| Crystal | Space group | Case | Theory | Remark | Result |
|---|---|---|---|---|---|
| Au$_8$Sn | I4/mmm | (001) surface, film thickness 6.1 Å | DFT-r2SCAN | - | N(E) within ~0.2 eV of E$_F$ 0.266 states/eV per atom |
| Ge$_8$SSe$_7$ | Cm | Bi$_{\mathrm{Se}}$ center (site 1 of 5), 1 of 14 replaced | DFT (LDA) | - | computed largest gap near E$_F$ 0.506 eV; computed energy gap between occupied and unoccupied states 0.000 eV |
| L12 Pd$_3$Sn | - | - | DFT-HSE06 | doubtful: it includes the strain energy of another functional's geometry | formation energy per atom -0.7 eV atom⁻¹ |
| Al3Ga3NP3As2 | Pm | - | mTASK | - | electron effective mass 0.21 m0 |
| HfWO$_4$ | I4$_1$md | (110) surface, film thickness 9.6 Å | DFT-HSE06 | - | computed band gap E$_g$ 0.3 eV |
| Hf$_2$ZrInC | P4/mmm | neutral V$_{\mathrm{Hf}}$ center, 30-atom supercell, referenced to the pure elements | PET-OMat-S (machine-learned potential) | - | energy of formation 2.5 eV |
| K$_5$PtAgO$_2$ | P4/mmm | - | DFT-HSE06 | - | computed band gap E$_g$ 0.7 eV |
| K$_2$UO$_4$ | I4/mmm | (001) surface, film thickness 13.2 Å | DFT-PBEsol | - | ionization energy 4.0 eV |
| Ba$_2$Au$_5$As$_3$ | P$\bar{4}$m2 | neutral Au$_{\mathrm{Ba}}$ center, 30-atom supercell, referenced to the pure elements | DFT-r2SCAN | - | energy of formation 3.3 eV |
| H$_6$NC$_2$OCl | P2$_1$/m | As$_{\mathrm{C}}$ center (next to 3 H), 1 of 8 replaced | HSE06+D3 | - | computed largest gap near E$_F$ 3.429 eV; computed energy gap between occupied and unoccupied states 2.006 eV; total magnetic moment per cell 1 μB; maximum site-projected spin moment 0.283 μB |
| V$_2$CdBr$_6$ | C2/m | - | rev-vdW-DF2 | - | magnetic moment 0.7 μB per atom |
| B$_4$P$_2$AsSb | Pmm2 | neutral V$_{\mathrm{B}}$ center (next to 2 As and 2 P), calculated in a cell of 32 atoms | DFT-PBEsol | doubtful: the moment doesn't fit the electron count, so bands are partly filled on this k-mesh | total magnetic moment per cell 1.736 μB; maximum site-projected spin moment 0.114 μB |
| SrIr$_5$Zn$_7$ | C2 | neutral V$_{\mathrm{Ir}}$ center (next to 4 Ir and 6 Zn), 26-atom supercell, referenced to the pure elements | r²SCAN+SOC | doubtful: it includes the strain energy of another functional's geometry | energy of formation 1.2 eV |
| YNi$_2$Cu$_4$ | I4/mmm | (101) surface, film thickness 11.3 Å | DFT-HSE06 | - | N(E) within ~0.2 eV of E$_F$ 0.366 states/eV per atom |
| Mg3Zn3S5Se | Cm | neutral S vacancy (site 2 of 3), 36-atom cell | DFT-HSE06 | - | average outward movement of the atoms coordinating the defect site -0.255 Å; greatest distance moved by any host atom 0.487 Å |
| MnFe$_4$Ni$_5$ | P4/m | (101) surface, film thickness 8.9 Å | BLYP | doubtful: it includes the strain energy of another functional's geometry | surface energy per unit area 2.1 J/m^2 |
| Pt$_2$Pd$_8$Sn | P$\bar{1}$ | neutral Sn$_{\mathrm{Pt}}$ center, 33-atom supercell, referenced to the pure elements | SOGGA11 | doubtful: it includes the strain energy of another functional's geometry | energy of formation -1.9 eV |
| HfTi$_2$CrC$_4$ | C2/m | (010) surface, film thickness 6.1 Å | DFT-r2SCAN | - | N(E) within ~0.2 eV of E$_F$ 0.323 states/eV per atom; spin polarization near the Fermi level -2.43 %; maximum site-projected spin moment 1.780 μB |
| CsBr | - | (10$\bar{1}$0) thin film, roughly 13 Å in thickness, outermost Cs sites occupied by Rb | DFT-PBEsol | - | mean nearest-neighbour distance 3.441 Å; thickness between the outermost atoms 10.14 Å; distance from a substituted site to the nearest host atom in the film 3.334 Å |
| MgNi$_5$ | - | (010) thin film, roughly 11 Å in thickness, outermost Ni sites occupied by Pt | mBEEF | - | magnetic moment 0.3 μB per atom |
| AgHg$_2$InS$_4$ | I$\bar{4}$2m | neutral Kr$_{\mathrm{i}}$ center, 32-atom supercell, referenced to the pure elements | DFT-HSE06 | doubtful: it includes the strain energy of another functional's geometry | energy of formation 3.2 eV |
| Fe3B2 | P4/mbm | - | DFT-HSE06 | doubtful: it includes the strain energy of another functional's geometry | formation energy per atom -0.2 eV atom⁻¹ |
| MgLaRu$_2$Ge$_2$ | P4mm | Ag$_{\mathrm{Ru}}$ center, 1 of 8 replaced | DFT-r2SCAN | - | unit-cell parameter a 4.276 Å; lattice parameter c 6.585 Å; average of the 4 shortest interatomic distances from the doping site 2.640 Å; change in average atomic volume 0.567 % |
| MgAg$_2$Cu | I$\bar{4}$m2 | neutral V$_{\mathrm{Mg}}$ center, calculated in a cell of 36 atoms | OFR2 | - | N(E) within ~0.4 eV of E$_F$ 0.303 states/eV per atom |